Computed values

Task: estimate the HSE06 result for Bi2SF4 (P-3m1).
Answer: theoretical minimum direct band gap 3.06 eV and theoretical band gap with SOC 2.17 eV

Q: What does r²SCAN+rVV10 give for Cs2AgTaTeS3 (Cc, no. 9)?
A: The net magnetization is 0.0 Bohr magnetons per atom.

Q: What does a learned potential (on structures that it relaxed and DFT didn't) give for strontium nitrate (Pa-3, no. 205) (ion: H, by: interstitial, directions: 3)?
A: The energy barrier for interstitial hydrogen migration in three dimensions from a machine-learned interatomic potential is 0.27 eV.

Task: estimate the r²SCAN+rVV10 result for Hg9Se (P-1, no. 2).
Answer: net magnetization 0.0 Bohr magnetons per atom

Q: What does DD-r²SCANH give for ScV7O19 (P6_3mc, no. 186)?
A: The excess of the smallest direct bandgap over the fundamental bandgap at the DD-r2SCANH level is 0.00 eV.

Q: What does r²SCAN+rVV10 give for NaHoSe2 (R-3m) (remark: 4f moments left out)?
A: The net magnetization is 0.0 Bohr magnetons per atom.

Task: estimate the r2SCAN result for Al3Si7C8N2 (P-4m2, no. 115).
Answer: shear modulus μ 167 GPa and Young's modulus E 398 GPa

Q: What does r²SCAN+U+rVV10 give for Ni(HNO3)(NO3)2 (P1)?
A: The cell volume per atom is 10 Å3/atom.